The band of the N-C stretch of CH2 bonded to C and N (mixed with the Si-N stretch of N bonded to two C and two Si; the 2nd highest in wavenumber of 3 such; one mode per cell) at the reacting site after the step Hf(NEtMe)4 → Hf(NEtMe)3* + NEtMe* on bare α-quartz SiO<sub>2</sub>(0001), closed by siloxane bridges (cell area 1.4 nm²) was studied in r2SCAN+rVV10 (remark: not checked against measurements; the product may have lower forms; less sure, as it couples to atoms that were held), where its out-of-plane IR intensity per cell equals 57 km/mol.

Within PBEsol, the band of the rock of CH3 bonded to N (the highest in wavenumber of 4 such; one mode per cell) at the reacting site after the step SiMe3(NMe2) → SiMe3* + NMe2* on adsorbate-free Al(111) (cell area 1.1 nm²) (remark: not checked against measurements; the product may have lower forms) is found to have an out-of-plane IR intensity per cell of 2.7 km/mol.

The band of the bend of OH bonded to two Al (mixed with the bend of CH bonded to two C and Ru; the highest in wavenumber of 3 such; one mode per cell) at the reacting site after the step Ru(chd)(CO)3 → Ru(chd)(CO)2* + CO (chd = 1,3-cyclohexadiene) on surface-hydroxylated α-Al<sub>2</sub>O<sub>3</sub>(0001) with bridge-bonded OH at an areal density of 15.3 nm⁻² (cell area 1.4 nm²) was studied in rev-vdW-DF2 (remark: not checked against measurements; the product may have lower forms), where its out-of-plane IR intensity per cell equals 1.3 km/mol.

The band of the torsion of CH3 bonded to C (one mode per cell) at the reacting site after the step N-H* + Mo(NtBu)2(NMe2)2 → N-Mo(NtBu)2(NMe2)* + HNMe2 on β-Si3N4(0001) with 6.0 NH2 and 6.0 NH per nm² (1.5 nm² cell) was studied in r2SCAN+rVV10 (remark: not checked against measurements; the product may have lower forms), where its out-of-plane IR intensity per cell equals 0.1 km/mol.

Within r2SCAN+rVV10, the band of the torsion of CH3 bonded to N (mixed with the symmetric Ru-N stretch of N bonded to two C and two Ru; motion of the slab's own bonds; one mode per cell) at the reacting site after the step SiMe3(NMe2) → SiMe3* + NMe2* on Ru(0001) with hcp-site O at one-quarter-monolayer coverage in a (2×2) arrangement (cell area 1.0 nm²) (remark: not checked against measurements; the product may have lower forms) is found to have an out-of-plane IR intensity per cell of 1.1 km/mol.

Within PBEsol, the band of the Hf-O stretch of OH bonded to two Hf (mixed with the antisymmetric Hf-O stretch of O bonded to three Hf; bend of OH bonded to two Hf; one mode per cell) at the reacting site before the step O-H* + (O)2HfCl2* → (O)3HfCl* + HCl (earlier: HfCl4 binds at O-H and loses Cl as HCl, then the grafted group loses Cl as HCl to another O-H; one surface proton had also moved) on hydroxylated m-HfO<sub>2</sub>(001) surface at a bridging OH coverage of 7.6 nm⁻² (cell area 1.1 nm²) (remark: not checked against measurements; less sure, as it couples to atoms that were held) is found to have an out-of-plane IR intensity per cell of 17 km/mol.

Within PBEsol, the band of the O-H stretch of weakly hydrogen-bonded OH bonded to Ga (one mode per cell) at the reacting site before the step O-SiH2(NHtBu)* + H2O → O-SiH2(OH)* + tBuNH2 (earlier: SiH2(NHtBu)2 binds at O-H and loses NHtBu as tBuNH2) on amorphous InGaZnO<sub>4</sub> surface carrying 6.9 × 10¹⁴ OH/cm² (cell area 1.2 nm²) (remark: not checked against measurements; one small patch, and a learned potential made the glass) is found to have an out-of-plane IR intensity per cell of 26 km/mol.

The band of the rock of CH3 bonded to Al (the lower in wavenumber of 2 such; one mode per cell) at the reacting site after the step AlMe2(OiPr) → AlMe(OiPr)* + Me* on bare Mo(110) (1.1 nm² cell) was studied in r2SCAN+rVV10 (remark: not checked against measurements; the product may have lower forms), where its out-of-plane IR intensity per cell equals 0.1 km/mol.

Within rev-vdW-DF2, the band of the rock of CH3 bonded to O (mixed with the O-C stretch of CH3 bonded to O; 2 modes per cell) at the reacting site after the step Si-H* + Hf(MeCp)2Me(OMe) → Si-Hf(MeCp)2(OMe)* + CH4 on Si(100)-(2×1), with one H on each dimer atom (1.2 nm² cell) (remark: not checked against measurements; the product may have lower forms) is found to have an out-of-plane IR intensity per cell of 6.7 km/mol.